DFT results

DFT (LDA) run on monoclinic La2Fe2AlSiC in Cm, monoclinic (remark: doubtful: it includes the strain energy of another functional's geometry) finished: energy of mixing ΔE_mix (reference states: La2Fe2Al2C and La2Fe2Si2C, both in space group C2/m) = -11.29 meV/atom